Calculated properties

Compound & Symmetry & Method & Remark & Result & measured \\
\hline
Nd$_5$Cu$_5$O$_{13}$ & P2/m & HSE06 & 4f levels left out & theoretical minimum direct band gap 0.62 eV & - \\
BaAg$_2$SeS & I4cm & r2SCAN+rVV10 & - & theoretical minimum direct band gap 1.07 eV & - \\
LiYW$_2$O$_8$ & P2/c & HSE06 & - & theoretical minimum direct band gap 5.23 eV; theoretical band gap in the presence of spin-orbit coupling 5.11 eV; theoretical minimum vertical band gap in the presence of SOC 5.22 eV & - \\
Na2CrPuS4 & P2/m & HSE06 & - & theoretical minimum direct band gap 0.96 eV & - \\
K$_2$V$_2$O$_5$ & C2/m & HSE06 & - & theoretical minimum direct band gap 3.38 eV & - \\
Li3Pu3SnS8 & R-3m & HSE06 & - & theoretical minimum direct band gap 0.79 eV & - \\
RbNa$_3$Ag$_2$As$_2$ & Pm & HSE06 & - & theoretical minimum direct band gap 1.57 eV; theoretical band gap in the presence of spin-orbit coupling 0.98 eV & - \\
C19H14IN & P-1 & HSE06 & - & theoretical minimum direct band gap 3.02 eV; theoretical band gap in the presence of spin-orbit coupling 3.02 eV; theoretical minimum vertical band gap in the presence of SOC 3.02 eV & - \\
Rb$_2$Ag$_2$ThS$_4$ & C2/m & HSE06 & - & theoretical minimum direct band gap 2.36 eV; theoretical band gap in the presence of spin-orbit coupling 2.35 eV; theoretical minimum vertical band gap in the presence of SOC 2.35 eV & - \\
K$_2$NaNpF$_6$ & P2$_1$/c & HSE06 & - & theoretical minimum direct band gap 2.87 eV & - \\
PuTa$_4$O$_{12}$ & I4/mmm & r2SCAN & - & theoretical minimum direct band gap 1.53 eV; theoretical band gap in the presence of spin-orbit coupling 1.49 eV & - \\
KBr2F8 & C2/m & HSE06 & - & theoretical minimum direct band gap 1.35 eV & - \\
C16H14S4 & P21/c & r2SCAN+rVV10 & - & theoretical minimum direct band gap 2.07 eV & - \\
RaZn2O3 & I4/mmm & HSE06 & - & theoretical minimum direct band gap 3.35 eV; theoretical band gap in the presence of spin-orbit coupling 2.63 eV; theoretical minimum vertical band gap in the presence of SOC 3.35 eV & - \\
Ag$_2$CeFr$_2$Te$_4$ & C2/m, monoclinic & HSE06 & - & theoretical minimum direct band gap 1.06 eV; theoretical band gap in the presence of spin-orbit coupling 0.63 eV; theoretical minimum vertical band gap in the presence of SOC 0.90 eV & - \\
C16H10N4 & C2 & HSE06 & - & theoretical minimum direct band gap 3.13 eV; theoretical band gap in the presence of spin-orbit coupling 3.13 eV & - \\
BaCaF4 & P4/mmm & r2SCAN & - & theoretical minimum direct band gap 7.06 eV & - \\
Cr(N$_2$H$_5$)$_2$(SO$_4$)$_2$ & P-1 & HSE06 & - & theoretical minimum direct band gap 4.39 eV & - \\
K$_2$Cd$_2$Ge$_2$O$_7$ & P-31m & r2SCAN & - & theoretical minimum direct band gap 2.89 eV & - \\
C$_2$H$_7$N$_{11}$ & P-1 & r2SCAN+rVV10 & - & theoretical minimum direct band gap 3.74 eV & - \\
BaSc$_2$S$_4$ & Cmcm & HSE06 & - & theoretical minimum direct band gap 2.14 eV; theoretical band gap in the presence of spin-orbit coupling 1.77 eV & - \\
Cs$_2$AgAsI$_6$ & Fm-3m & HSE06 & - & theoretical minimum direct band gap 1.79 eV; theoretical band gap in the presence of spin-orbit coupling 0.68 eV; theoretical minimum vertical band gap in the presence of SOC 1.49 eV & - \\
AgMgGaSe3 & Cm & GW (G0W0 from r2SCAN) & - & theoretical minimum direct band gap 1.65 eV; renormalisation factor Z at the valence-band maximum 0.76; QP renormalization factor Z$_{CBM}$ 0.80; theoretical band gap in the presence of spin-orbit coupling 1.59 eV; theoretical minimum vertical band gap in the presence of SOC 1.63 eV & - \\
FrBaSb & Pnma & r2SCAN+rVV10 & - & theoretical minimum direct band gap 1.38 eV; theoretical band gap in the presence of spin-orbit coupling 1.35 eV; theoretical minimum vertical band gap in the presence of SOC 1.35 eV & - \\
NbSeBr & R3m & HSE06 & - & theoretical minimum direct band gap 1.32 eV & - \\
Ca$_2$HfTiN$_4$ & P2/m & HSE06 & - & theoretical minimum direct band gap 1.07 eV; theoretical band gap in the presence of spin-orbit coupling 1.04 eV; theoretical minimum vertical band gap in the presence of SOC 1.04 eV & - \\
CsReCl$_6$ & R-3 & HSE06 & - & theoretical minimum direct band gap 0.79 eV & - \\
Rb$_2$K$_5$O$_2$Br$_3$ & I4/mmm & HSE06 & - & theoretical minimum direct band gap 2.15 eV; theoretical band gap in the presence of spin-orbit coupling 2.15 eV & - \\
Sr3P2S8 & R-3c & HSE06 & - & theoretical minimum direct band gap 3.91 eV; theoretical band gap in the presence of spin-orbit coupling 3.89 eV & - \\
NaPtAlO4 & Imma & HSE06 & - & theoretical minimum direct band gap 3.69 eV; theoretical band gap in the presence of spin-orbit coupling 3.65 eV; theoretical minimum vertical band gap in the presence of SOC 3.65 eV & - \\
elpasolite Cs$_2$LiYBr$_6$ & - & HSE06 & - & theoretical minimum direct band gap 5.28 eV; theoretical band gap in the presence of spin-orbit coupling 5.16 eV; theoretical minimum vertical band gap in the presence of SOC 5.16 eV & band gap = 5.7 eV \\
Rb$_4$H$_3$Cl & Cmmm & HSE06 & - & theoretical minimum direct band gap 4.24 eV; theoretical band gap in the presence of spin-orbit coupling 4.24 eV & - \\